{"formula": "Si(100)-(2×1), with one F on each dimer atom", "case": "Hf atom (bonded to 4 Cl, and to F of the surface) of intact adsorbed HfCl4, coverage 0.85 per nm²", "xc": "r²SCAN ΔSCF on r²SCAN+rVV10 geometries", "remark": "not checked against measurements; at best metastable, as a reacted form is lower; less sure for a transition metal in a compound", "initial-state contribution to the Hf 4f7/2 core-level shift relative to Hf bonded to 4 Cl in gas-phase HfCl4 [eV]": 0.40}